First-principles data

| crystal | symmetry | system | method | remark | result |
|---|---|---|---|---|---|
| RuO3_ads → RuO2_ads + O_ads on aluminum-terminated RuAl(100) | - | - | RPBE//rev-vdW-DF2 | this method puts whole depositions too far uphill | reaction energy at infinite separation of the adsorbed species -1.14 eV |
| an isolated pair of neutral Sn and Hg atoms | - | lowest electronic state found, relative to the separate atoms | scalar-relativistic LDA | not checked against measurements | interatomic potential at 2.6 Å -0.907 eV |
| H/Si(001)-(2×1) (fully covered apart from the reacting sites) | - | band of the scissor of SiH2 bonded to two Si (one mode per cell) at the reacting site before the step Cl* + H* → HCl(g) (with one atom from each of two neighbouring top atoms that aren't dimerised (SiH-Cl and SiH-H); each site atom also has an outer H), 2.4 nm² cell | r2SCAN+rVV10 | - | harmonic frequency 905 cm⁻¹; harmonic frequency with H replaced by D 653 cm⁻¹ |
| aqueous cleavage of the Ga-O bond of Ga(OH)2(H2O)-OSn(OH)3 (a cluster model of an oxide of In, Ga, Zn or Sn, such as IGZO or ITO) by F⁻ | - | 3 further explicit waters, etchant at 1 mol/L, a path on which the metal first binds the new group | ωB97M-V/SMD//B3LYP-D4 | this method missed its lab check; the metal has fewer neighbors than in many solids, so may react far more easily than its film; the metal may hold too few waters; ωB97M-V's barriers on metals are below measured ones; forms with a further bridge, which can be much lower, were left out | gas-phase electronic contribution to ΔG‡ at 25 °C 53.6 kJ mol⁻¹; continuum solvation correction ΔΔG_solv to the free-energy barrier at 25 °C -18.7 kJ mol⁻¹; ZPE contribution to ΔG‡ at 25 °C -8.7 kJ mol⁻¹; thermal enthalpy contribution to the Gibbs free energy of activation at 25 °C 1.3 kJ mol⁻¹; entropic component of the activation free energy (−TΔS, 25 °C) -4.9 kJ mol⁻¹ |
| the gas-phase reaction SiCl3(OtBu) → SiCl2(OtBu) + Cl | - | - | ωB97M-V//PBE0-D3(BJ) | - | BDE at 298 K 476.3 kJ mol⁻¹; G(products) − G(reactants) at 298 K and 1 bar 433 kJ mol⁻¹; G(products) − G(reactants) at 500 K and 1 bar 403 kJ mol⁻¹; G(products) − G(reactants) at 700 K and 1 bar 374 kJ mol⁻¹ |
| the gas-phase ligand exchange MoO2Cl2 + Zn(C2H5)2 → MoO2(C2H5)Cl + Zn(C2H5)Cl | - | - | ωB97M-V//ωB97X-D3(BJ) | not checked against measurements | H(TS) − H(separated reactants) at 298 K on the singlet (S = 0) surface 3.5 kJ mol⁻¹ |
| wurtzite ZnO with Be on 4.17% of the cation sites | - | stress-free, one quasi-random Zn46Be2O48 cell, uniform polarization reversal through the layered hexagonal structure | LDA | not checked against measurements | energy barrier for polarization reversal 143.8 meV per formula unit; end-point energy difference of the switching path (final minus initial) at fixed dopant arrangement 0.0 meV per formula unit; spontaneous polarization P_s (half the switched charge along c) 89.8 μC/cm2 |
| IrSi | Pnma | 0.2 at.% excess Ir | RPBE + dilute-defect thermodynamics | the same calculation in r2SCAN missed its lab check on diffusion in compounds; the perfect crystal would probably distort at 0 K; a lower path may exist; the crystal distorts easily, so it may depend on the cell; may not be converged with the cell's size | Q_eff (E_f + E_m) for diffusion via Ir vacancies, ∥ a, 300 °C 5.21 eV; Q_eff (E_f + E_m) for diffusion via Si vacancies, ∥ a, 300 °C 2.29 eV; Q_eff ∥ a (300 °C, Ir antisite-vacancy pair, formation + migration) 1.89 eV; Q_eff ∥ a (300 °C, Si antisite-vacancy pair, formation + migration) 10.29 eV; effective diffusion activation energy parallel to a at 300 °C, divacancy mechanism, including formation and migration terms 4.65 eV; Q_eff (E_f + E_m) for diffusion via Ir interstitials, ∥ a, 300 °C 2.94 eV |
| pristine Ru(0001) | - | reaction HfCl4 → HfCl3* + Cl* at a full inhibitor layer of 1-hexyne (bound by BuCCH → C6H9* + ½ H2; 6.3 per nm²), less one molecule per cell,, 1.57 nm² cell | r2SCAN+rVV10 | not checked against measurements; from a constrained structure, not a true saddle; the top may be a constrained point on the way into the layer | ΔE‡ relative to the separated reactants 0.74 eV; activation barrier from the adsorbed state 1.11 eV; ΔE_TS, inhibited minus uninhibited surface, each at its best site 3.56 eV |
| C2H5(ads) → CH3CH(ads) + H(ads) on Ti5Si3(0001) with mixed Si/Ti termination | - | - | harmonic transition-state theory on r2SCAN+rVV10//rev-vdW-DF2 | the same calculation in rev-vdW-DF2 missed its lab check on barriers; run without spin, with rev-vdW-DF2's change with spin added; the program warned about an electronic state; the barrier may be too low, as DFT didn't follow the whole path | log₁₀ of the forward rate constant k_f (s⁻¹) at 200 °C 3.4; log₁₀ of the forward rate constant k_f (s⁻¹) at 300 °C 5.1; log₁₀ of the forward rate constant k_f (s⁻¹) at 400 °C 6.4; log10 of the reverse rate constant in s⁻¹ at 300 °C, per site at unit coverages -2.7 |
| gas-phase dissociative electron attachment e⁻ + Nb(NEt2)2 → Nb(NEt2)⁻ + NEt2 | - | - | ωB97M-V//ωB97X-D3(BJ) | not checked against measurements | 0 K thermochemical threshold energy 3.06 eV |
| non-crystalline Al2O3 with 7.2 surface OH groups per square nanometer | - | bis(cyclopentadienyl)dihydridomolybdenum adsorbed on a full inhibitor layer of aniline (bound by aniline + OH* → C6H6N* + H2O; 4.5 per nm²), less one molecule per cell,, 1.11 nm² cell | transition-state theory on optB88-vdW//r2SCAN+rVV10 | not checked against measurements; one patch of a glass that a learned potential made; the slab has a lower form; with estimated vibrations | molecular desorption activation energy from the local Arrhenius slope at 250 °C 0.71 eV; log10 k_des (k_des in s⁻¹) for desorption of the intact molecule at 150 °C 8.5; log10 k_des (k_des in s⁻¹) for desorption of the intact molecule at 250 °C 10.2; log10 k_des (k_des in s⁻¹) for desorption of the intact molecule at 350 °C 11.3 |